Calculated properties

Compound  System  Functional  Remark  Result
the gas-phase dissociation OsS2 → OsS + S  -  ωB97M-V//ωB97X-D3(BJ)  not checked against measurements  bond dissociation energy at 0 K 4.63 eV
Co(Me-amd)2 adsorbed on Si-terminated CoSi2(111)  Me-amd: N,N'-dimethylacetamidinate  detailed balance with unit sticking on optB88-vdW//rev-vdW-DF2  the same calculation in rev-vdW-DF2 missed its lab check on binding energies  log10 of the desorption rate constant in s⁻¹ at 200 °C -19.0; log10 of the desorption rate constant in s⁻¹ at 300 °C -11.6; log10 of the desorption rate constant in s⁻¹ at 400 °C -6.5
*SiHOH → *SiOH + *H over Mo(110)  -  rev-vdW-DF2  not checked against measurements  ΔE of reaction with adsorbates at infinite separation -0.39 eV
clean W(110)  reaction [S]* + Ru(EtCp)2 → EtCp* + [S]Ru(EtCp)* (Ru(EtCp)2 = bis(ethylcyclopentadienyl)ruthenium) at a full inhibitor layer of butanethiol (bound by BuSH → C4H9* + S* + ½ H2; 2.7 per nm²), 1.48 nm² supercell  rev-vdW-DF2//r²SCAN+rVV10  not checked against measurements; an unconfirmed saddle  energy of the transition state with respect to the separated reactants 2.32 eV; activation barrier relative to the adsorbed state 3.14 eV
transition state 1 of the aqueous Si(NHSiH3)(OH)2-NHSiH3 + HF reaction (Si-N cleavage, silicon nitride cluster model)  3 further explicit waters, etchant at 1 mol/L, associative path; at this point: Si-F forms  B3LYP-D4/C-PCM  -  Si–N(leaving group) distance 1.691 Å; imaginary frequency magnitude 127 cm^-1; bond-forming Si–F distance 2.421 Å; forming bond–leaving group bond angle 80 deg
the gas-phase dissociation FeI(CO)2⁺ → Fe(CO)2 + I⁺  -  ωB97M-V//ωB97X-D3(BJ)  not checked against measurements; the double hybrid and the other functionals disagree; includes a large, rough spin-orbit shift  dissociation energy (T = 0 K) 5.62 eV
SiH2F2* → SiH2F* + F* on Ru/Si-terminated RuSi(110) with the CsCl structure  -  optB88-vdW//rev-vdW-DF2  the same calculation in rev-vdW-DF2 missed its lab check; it probably has a faster way to split  forward barrier Ea,fwd, referenced to the adsorbed reactant 1.13 eV; ETS − E(gas-phase reactant) -0.30 eV
a-SiO2 surface, OH coverage 4.1 nm⁻²  etch step (*O)3Si(OH) + HF(g) + HF(g) → (*O)2SiF(OH) + *OH + HF(g) (HF breaking the Si-O back bond, with a second HF as the proton's relay), four-coordinate silicon site, initial bond distances to oxygen 1.60, 1.63, 1.64 and 1.64 Å, 1.45 nm² cell  ωB97M-V//r²SCAN+rVV10 with a CCSD(T) cluster correction  not checked against measurements; a better way to the gas may need less; one patch of a glass that a learned potential made; one site of one small amorphous model; the surface is metastable, as it has a lower form  desorption energy of the product molecule 0.22 eV
gamma-CuBe  -  TASK  not checked against measurements  ρ₀λ figure of merit in the constant-mean-free-path approximation 6.34 ×10⁻¹⁶ Ω m²
hydrogen interstitial defect in a-In-Ga-O, In/Ga = 1/1  -  DD-PBE0  a learned potential made the glass; not checked against measurements  site-to-site standard deviation of the minimum single-hop proton migration barrier to another O, q = +1 0.29 eV
gaseous C2H  name: ethynyl radical  PBE0-D3(BJ)//ωB97X-D3(BJ)  -  adiabatic ionization potential 11.42 eV
Si(111)–CH3 at 100% coverage of the Si atop sites  band of the rock of CH3 bonded to Si (18 modes per cell), cell area 1.2 nm²  rev-vdW-DF2  not checked against measurements  per-cell infrared absorption intensity for light polarized normal to the surface 0.2 km/mol